Calculated properties

radium magnesium plutonium oxide Ra<sub>2</sub>MgPuO<sub>6</sub> (#225)
functional: r²SCAN
electron density-of-states effective mass: 23 m_e
effective density of states for electrons at T = 300 K: 2.8e+21 cm^-3
energy difference from the first conduction band to the next with the same spin: 0.00 eV
effective mass of a hole (m*<sub>h</sub>): 4.9 m_e
m*<sub>DOS</sub>,h: 4.9 m_e
VB effective density of states at 300 K: 2.7e+20 cm^-3

Li3CoMn2O6 (C2)
functional: r2SCAN+U
electron density-of-states effective mass: 8.8 m_e
effective density of states for electrons at T = 300 K: 6.6e+20 cm^-3
energy difference from the first conduction band to the next with the same spin: 0.20 eV
effective mass of a hole (m*<sub>h</sub>): 7.3 m_e
m*<sub>DOS</sub>,h: 14 m_e
VB effective density of states at 300 K: 1.3e+21 cm^-3

potassium praseodymium sulfide KPrS<sub>2</sub> (#166)
functional: r2SCAN+rVV10
electron density-of-states effective mass: 1.4 m_e
effective density of states for electrons at T = 300 K: 4.1e+19 cm^-3
E<sub>CB2</sub> − E<sub>CB1</sub>: 2.44 eV
effective mass of a hole (m*<sub>h</sub>): 0.96 m_e
m*<sub>DOS</sub>,h: 1.8 m_e
VB effective density of states at 300 K: 5.9e+19 cm^-3

yttrium aluminum selenide YAlSe<sub>3</sub> (#6)
functional: r2SCAN+rVV10
electron density-of-states effective mass: 0.67 m_e
effective density of states for electrons at T = 300 K: 1.4e+19 cm^-3
E<sub>CB2</sub> − E<sub>CB1</sub>: 0.76 eV
effective mass of a hole (m*<sub>h</sub>): 0.97 m_e
m*<sub>DOS</sub>,h: 1.9 m_e
VB effective density of states at 300 K: 6.4e+19 cm^-3

LiAg2PdBr6 (P1)
functional: r2SCAN+rVV10
electron density-of-states effective mass: 2.6 m_e
effective density of states for electrons at T = 300 K: 1.1e+20 cm^-3
energy difference from the first conduction band to the next with the same spin: 0.13 eV
effective mass of a hole (m*<sub>h</sub>): 4.1 m_e
m*<sub>DOS</sub>,h: 5.0 m_e
VB effective density of states at 300 K: 2.8e+20 cm^-3

rubidium europium antimonide RbEuSb (#129)
functional: r2SCAN+rVV10
electron density-of-states effective mass: 0.83 m_e
effective density of states for electrons at T = 300 K: 1.9e+19 cm^-3
energy difference from the first conduction band to the next with the same spin: 0.00 eV
energy of the opposite-spin conduction band minimum above the CBM: 0.41 eV
effective mass of a hole (m*<sub>h</sub>): 43 m_e
m*<sub>DOS</sub>,h: 38 m_e

potassium strontium actinium selenide KSr<sub>2</sub>AcSe<sub>4</sub> (#10)
functional: r2SCAN+rVV10
electron density-of-states effective mass: 0.67 m_e
effective density of states for electrons at T = 300 K: 1.4e+19 cm^-3
E<sub>CB2</sub> − E<sub>CB1</sub>: 1.42 eV
effective mass of a hole (m*<sub>h</sub>): 1.1 m_e
m*<sub>DOS</sub>,h: 1.4 m_e
VB effective density of states at 300 K: 4.2e+19 cm^-3

strontium lutetium aluminum oxide Sr<sub>6</sub>Lu<sub>2</sub>Al<sub>4</sub>O<sub>15</sub> (#5)
functional: r²SCAN
electron density-of-states effective mass: 0.43 m_e
effective density of states for electrons at T = 300 K: 7.1e+18 cm^-3
E<sub>CB2</sub> − E<sub>CB1</sub>: 1.31 eV
effective mass of a hole (m*<sub>h</sub>): 9.3 m_e
m*<sub>DOS</sub>,h: 11 m_e
VB effective density of states at 300 K: 9.5e+20 cm^-3

Ag8TiS6 (Pna21)
functional: r²SCAN
electron density-of-states effective mass: 0.28 m_e
effective density of states for electrons at T = 300 K: 3.7e+18 cm^-3
E<sub>CB2</sub> − E<sub>CB1</sub>: 0.53 eV
effective mass of a hole (m*<sub>h</sub>): 3.5 m_e
m*<sub>DOS</sub>,h: 5.4 m_e
VB effective density of states at 300 K: 3.1e+20 cm^-3

C<sub>18</sub>H<sub>36</sub>N<sub>8</sub>O<sub>8</sub>S<sub>2</sub> (#2)
functional: r2SCAN+rVV10
electron density-of-states effective mass: 4.4 m_e
effective density of states for electrons at T = 300 K: 2.3e+20 cm^-3
E<sub>CB2</sub> − E<sub>CB1</sub>: 0.27 eV
effective mass of a hole (m*<sub>h</sub>): 11 m_e
m*<sub>DOS</sub>,h: 11 m_e
VB effective density of states at 300 K: 9.1e+20 cm^-3

lithium silver osmium oxide Li<sub>2</sub>Ag<sub>3</sub>OsO<sub>6</sub> (#12)
functional: r²SCAN
electron density-of-states effective mass: 3.6 m_e
effective density of states for electrons at T = 300 K: 1.7e+20 cm^-3
energy difference from the first conduction band to the next with the same spin: 0.05 eV
effective mass of a hole (m*<sub>h</sub>): 1.4 m_e
m*<sub>DOS</sub>,h: 8.2 m_e
VB effective density of states at 300 K: 5.9e+20 cm^-3

G-cerium pyrosilicate
functional: r2SCAN+U
electron density-of-states effective mass: 20 m_e
effective density of states for electrons at T = 300 K: 2.3e+21 cm^-3
energy difference from the first conduction band to the next with the same spin: 0.00 eV
energy of the opposite-spin conduction band minimum above the CBM: 0.83 eV
m*<sub>DOS</sub>,h: 29 m_e
VB effective density of states at 300 K: 3.9e+21 cm^-3